Simulation summary

rutile GeO2 (space group P42/mnm), N on O's site next to N on O's site, charge 0, spin 1, about C2h symmetry, nucleus: Ge with 5 O at 1.88 to 1.89 Å and 1 N at 1.94 Å, 1.94 Å from the atom with the most spin, mean of 2 alike; DD-PBE0 on HSE06 geometries; quadrupole coupling eQVzz/h of ⁷³Ge -15.0 MHz; net spin on the atom (in its Voronoi cell) -0.007 electrons
zinc-blende InP, Ga_P, charge -1, spin 1/2, about C1 symmetry, nucleus: In with 3 P at 2.55 to 2.58 Å and 1 Ga at 2.68 Å, 2.68 Å from the atom with the most spin; HSE06; net spin on the atom (in its Voronoi cell) 0.214 electrons; net s spin on the atom (in its PAW sphere) 0.045 electrons; net p spin on the atom (in its PAW sphere) 0.180 electrons; net d spin on the atom (in its PAW sphere) 0.015 electrons
Sc-doped polar orthorhombic ZrO2 (Pca2₁) with Sc on 12.5% of cation sites and charge-compensating vacancies on 3.12% of O sites, (111) thin film under 0% epitaxial strain, equal biaxial, one Zr28Sc4O62 SQS supercell, single-domain, Cartesian 1 along the longest lattice vector of the polar cell, 3 along +P with fluorite as the zero of polarization; r2SCAN (remark: not checked against measurements; the polar phase is strongly distorted; functionals disagree widely); piezoelectric constant d33,f of a clamped film (along its normal) 0.95 pm/V
PtAl (space group P213), self-supporting film (orientation (100), thickness 1.22 nm), 10 atomic planes, top and bottom both Al/Pt-terminated, each 0.92 Å from the next Al/Pt layer inward as cut, ordered overlayer of 4.2 H adatoms per nm² on the upper surface; r2SCAN; density of states at the Fermi level (per atom of the conductor) 0.217 states/(eV atom)
F-for-O substitution in amorphous Ga-Zn oxide with 2 Ga to every 1 Zn, on a threefold-coordinated O site with Ga (1.82, 1.84 Å) and Zn (1.95 Å) neighbors in the pristine host; HSE06 (relaxed in HSE06) (remark: a learned potential made the glass; not checked against measurements; one site in one model; a lower form exists; includes a lasting rearrangement of the glass); Fermi level, counted upwards from the conduction band minimum, at which the ion takes two electrons and parts into a neutral O vacancy and a distant ion (charge +1) -0.25 eV
strontium and hafnium co-doped zinc blende GaN, 12.5 at.% Sr and 12.5 at.% Hf on the cation sublattice, fully relaxed, single Ga36Sr6Hf6N48 SQS; r2SCAN (remark: the same calculation in HSE06 missed its lab check); calculated band gap (counting any defect levels) 1.2 eV
interstitial H near the interface of h-BN on monolayer MoS2, 3.6 Å into the h-BN from interface 2, bonded to 1 N at charge +1, bonded to 2 B at charge -1, Fermi level at the VBM of monolayer MoS2, against H2 molecules; HSE06+D3(BJ) (remark: one site in one model; includes a wider rearrangement of the stack; not converged with the cell's size; not checked against measurements); formation energy (charge -1) 4.46 eV
gas-phase dissociative ionization e⁻ + GaCl(NMe2)2 → GaCl(NMe2) + NMe2⁺ (rearranged) + 2 e⁻; PBE0-D3(BJ)//ωB97X-D3(BJ) (remark: not checked against measurements); thermochemical threshold energy at 0 K 8.84 eV
hydroxyl-terminated alpha-Al2O3(1-102) with 4.1 terminal and 4.1 bridging OH groups per square nanometer, surface Al atom (bonded to 5 O, and to S of the adsorbate; 1.6 Å below the adsorbate-free surface's top heavy atom) beside intact adsorbed EtSH, coverage 0.82 × 10¹⁴ cm⁻²; r2SCAN on r2SCAN+rVV10 geometries (remark: at best metastable, as a reacted form is lower); Bader charge of Al (ground state) 2.48 e; Bader charge of Al (with the core hole, counting its charge) 2.80 e
ordered Mg0.75Cd0.25Te (space group P-43m), Sc_Mg, alloy with ordered site occupancies; DD-RSH-CAM (remark: this method missed its lab check on levels); zero phonon line (hole capture at charge 0) 2.44 eV; relaxation energy (hole capture at charge 0) 0.32 eV; mean phonon energy (hole capture at charge 0) 22 meV; lower bound on the Huang Rhys factor (hole capture at charge 0) 14.7; classical barrier to nonradiative capture (hole capture at charge 0) 3.51 eV; emission peak if radiative (hole capture at charge 0) 2.12 eV
2H-WS2 (space group P63/mmc), Ti_W, spin magnetic moments of 0 and 1 μB in charge states 0 and -1, respectively; HISS (remark: such values missed their lab check); emission width at 0 K (electron capture at charge 0) 0.03 eV; emission width at 0 K (hole capture at charge -1) 0.03 eV
TiN (space group Fm-3m), vanadium dopant on a titanium site; optB86b-vdW on r2SCAN geometries (remark: not checked against measurements); solution energy (against bulk V and bulk Ti) 1.49 eV
PH* → H* + P* on Al-terminated NiAl(100); optB88-vdW//rev-vdW-DF2 (remark: the same calculation in rev-vdW-DF2 missed its lab check); activation barrier from the adsorbed reactant 0.74 eV
the aqueous cleavage of the Si-N bond of Si(CH2SiH3)(OH)2-NHSiH3 (a cluster model of SiCN) by HF with H3PO4, 3 further explicit waters, etchant at 1 mol/L, its parts already together, associative path; PBE0-D3(BJ)/SMD//B3LYP-D4 (remark: this method missed its lab check; the change with temperature is unreliable; ωB97M-V's Si-N barriers are far below those from measured etch rates); log10 of the Eyring rate per bond in s⁻¹ (80 °C, 1 mol/L of preassociated etchant) 4.4; log10 of the Eyring rate per bond in s⁻¹ (160 °C, 1 mol/L of preassociated etchant) 3.8
additional Cl atom in a-TiN, in one cell, at the highest saddle of the easiest endless path, with nearby atoms Ti 2.23, Ti 2.39, Ti 2.46, Ti 2.54, N 2.55, Ti 2.66, Ti 2.76 Å away, without zero-point energy; PBEsol on rescaled r2SCAN geometries (remark: not checked against measurements; the glass itself settled at a site, which makes this unsure; a site's energy may be too low, if the glass itself settled; a most stable site has a host atom moved to another place, and a lower one may have been missed; one hop may have a higher saddle; the chain of hops may not join up in DFT; for H in metallic glasses such barriers are mostly above the measured ones; a learned potential made the glass); activation energy of diffusion 4.67 eV
the reaction cyclo[CH2CH2CH2CH2CH2]* → cyclo[CH2CH2CH2CH2CH]* + H* on Al/Ru-terminated RuAl(110); optB88-vdW//rev-vdW-DF2 (remark: the same calculation in rev-vdW-DF2 missed its lab check); activation barrier from the adsorbed reactant 0.80 eV; energy of the transition state relative to the gas-phase reactant 0.01 eV
Ni2Si (space group Pnma), tantalum diffusing by the vacancy mechanism, Ni-site species + V_Ni pair, cell setting b < a < c, chemical-potential range cut off by elemental precipitation or spontaneous vacancies, stability against other compounds not imposed; PBEsol on r2SCAN geometries (remark: the same calculation in r2SCAN missed its lab check; diffusion in real samples may be far faster); activation energy of diffusion with equilibrium vacancies (Ni-rich) 2.73 eV; activation energy of diffusion with equilibrium vacancies (Si-rich) 1.79 eV
O interstitial in amorphous In-Ga-Zn-O (In:Ga:Zn = 10:1:1), at a site where it rests at charge 0 as a peroxide ion, with O bonded to Ga at 1.86 Å, In at 2.40 Å, and O bonded to Zn at 2.19 Å, In at 2.20 Å, In at 2.22 Å, Fermi level at the conduction band minimum, against ½O2; r2SCAN (remark: a learned potential made the glass; not checked against measurements, and a related check on crystals missed; one site in one model; a lower form exists); formation energy (charge -2) -0.65 eV
Zn interstitial in a-Pd80Si20, seeded in the largest open-volume sites and relaxed, site-averaged; RPBE on r2SCAN geometries (remark: the same calculation in r2SCAN missed its lab check; a learned potential made the glass; single hops understate the barrier to diffusion); barrier of the easiest single hop 0.67 eV
WC (space group P-6m2), structure type WC, tensile axis ∥ [0001], other σij = 0; PBEsol (remark: not checked against measurements; in r2SCAN an instability sets in before the peak); engineering tensile strain at the peak stress 30 %
Zr at the Σ7 (321)[-111] symmetric tilt grain boundary in fcc Rh, one solute atom per 0.81 nm²; PBEsol (remark: the same calculation in r2SCAN missed its lab check); segregation energy from a substitutional site in bulk Rh (negative if bound) (most stable site) -0.46 eV
additional F atom in a-W4N, mean across supercells, equilibrium occupancy θ = 0.5 at the most stable site, ideal F2 gas; RPBE on rescaled r2SCAN geometries (remark: not checked against measurements; a most stable site has a host atom moved to another place, and a lower one may have been missed; the glass itself settled at a site, which makes this unsure; a cell of the glass isn't fully settled; a learned potential made the glass); log10 of the gas pressure in bar (25 °C) -49.5; log10 of the gas pressure in bar (100 °C) -37.8; log10 of the gas pressure in bar (400 °C) -17.1
IrSi (space group Pnma), Fe_Ir; RPBE on r2SCAN geometries (remark: not checked against measurements); solution energy (against bulk Fe and bulk Ir) 0.70 eV
reactant complex of the gas-phase oxidative addition Ru(dmbd)(CO)2 + HF → RuH(dmbd)F(CO)2, singlet; dmbd: 2,3-dimethylbutadiene; ωB97X-D3(BJ); entropy at 298 K and 1 bar relative to the separated reactants -126.7 J/(mol K); total Hirshfeld charge on the first reactant's atoms -0.03 e
Sn–O bond cleavage in Sn(OH)3-OSn(OH)3 (a cluster model of SnO2) by F⁻ in aqueous solution, explicit solvation by 6 further H2O, 1 mol dm⁻³ etchant, mechanism in which the metal first coordinates the new ligand; PBE0-D3(BJ)/SMD//B3LYP-D4 (remark: this method missed its lab check; rough, as its top isn't a saddle; the metal has fewer neighbors than in many solids, so may react far more easily than its film; the metal may hold too few waters; ωB97M-V's barriers on metals are below measured ones; forms with a further bridge, which can be much lower, were left out); Gibbs energy barrier at 25 °C (largest rise from the reactants or any minimum reached first) 42.4 kJ/mol; log10 of the Eyring rate per bond in s⁻¹ (25 °C, 1 mol/L of etchant) 5.4
V_O in amorphous In-Al-Zn-O (In:Al:Zn = 3:1:2 at. ratio); DD-PBE0 (remark: a learned potential made the glass; not checked against measurements; in r2SCAN it would probably ionise first at most sites; a larger cell would probably lower r2SCAN's barrier at most sites); standard deviation over sites of the lowest single-hop barrier (charge 0, the vacancy moves) 0.50 eV
adsorbate-free m-ZrO2(-111), ligand transfer O* + SiF4 → O-SiF3* + F*, which hands F to a top Zr atom (originally bonded to 6 O), 1.33 nm² slab cell; r2SCAN+rVV10; zero-point correction to the adsorption energy before reaction 0.05 eV; zero-point correction to the reaction energy (from the separated reactants to the product) 0.04 eV
a shorted capacitor of wurtzite Al0.86B0.14N (0001) between Si-ended NiSi2(111) electrodes, 8 cation planes thick, ordered alloy with zigzag chains of the rarer cation, fluorite-type NiSi2 strained to fit the film, abrupt single-domain model, at the interface that the polarization points away from; r2SCAN+rVV10 (remark: not checked against measurements; the electrode is strained by up to 5.8%; an electrode reconstructed); distance from the film's outermost cations to the electrode's first plane 2.31 Å; buckling of the electrode's first plane 0.68 Å; Bader charge of the nearer half of the electrode 6.16 e/nm²; mean Bader charge of the film's outermost N -2.33 e; greatest height of the film's N beyond its outermost cations 0.67 Å
HfZrO4 (space group Pc), S on O's site, on the O site with 1 Hf + 2 Zr neighbours at a mean 2.11 Å, net spin 0 μB at charge 0 and 1 μB at charge -1, in a metastable form at charge 0; HISS (remark: from an extrapolated curve; such barriers missed their lab check, and real ones can be far lower); classical capture barrier from the configuration-coordinate curves (electron capture at charge 0) 0.03 eV; Marcus capture barrier (electron capture at charge 0) 0.04 eV
wurtzite ZnO with Na on 8.33% of the cation sites and compensating vacancies on 4.17% of the O sites, fully relaxed, single Zn44Na4O46 SQS; LDA (remark: the same calculation in r2SCAN+rVV10 missed its lab check); optical permittivity perpendicular to c 5.00; optical permittivity along c 5.07
F-substituted 2H-MoS2 (P63/mmc, 6.25% of the S sublattice, 2.3×10²¹ dopants/cm³), bulk, supercell with neutral dopants, fixed undoped r2SCAN+rVV10 lattice, Wyckoff site symmetry m, spin-orbit coupling omitted; TASK on r2SCAN+rVV10 geometries (remark: not checked against measurements; another form is close in energy, and other methods may prefer it); shift on doping of the lowest level into which the conduction band edge splits (majority spin) -0.311 eV; spectral weight of the lowest level into which the conduction band edge splits (majority spin) 14 %; shift on doping of the second-lowest level into which the conduction band edge splits (majority spin) -0.064 eV; spectral weight of the second-lowest level into which the conduction band edge splits (majority spin) 21 %; shift on doping of the third-lowest level into which the conduction band edge splits (majority spin) 0.026 eV; spectral weight of the third-lowest level into which the conduction band edge splits (majority spin) 18 %
low quartz (SiO2), Sn_Si–Na_i complex, most stable configuration of each charge state; r2SCAN (remark: depends on the cell's size; not checked against measurements); relaxation volume (charge 0) 41.8 Å³